{"compound": "InAlPSb", "space_group": "Pmc2₁", "system": "neutral In vacancy (V_In), supercell size: 32 atoms", "method": "HSE", "calculated E_LUMO − E_HOMO [eV]": 0.000}
{"compound": "CaRh₂GaSi", "space_group": "P4/nmm", "system": "Tl dopant on a Ga site (Tl_Ga), site fraction 1/6", "method": "r²SCAN", "DOS within ~0.4 eV of E_F [states/eV per atom]": 0.358}
{"compound": "BiSbTe₃", "space_group": "R3m", "method": "r²SCAN+D3(BJ)", "calculated width of the largest electronic gap close to E_F [eV]": 0.472, "calculated E_LUMO − E_HOMO [eV]": 0.472}
{"compound": "Hf₃Ta₂S₃Se₇", "space_group": "P3m1", "system": "I dopant on a Se site (I_Se) (site 4 of 7), site fraction 1/21", "method": "DFT-LDA", "DOS within ~0.4 eV of E_F [states/eV per atom]": 0.375}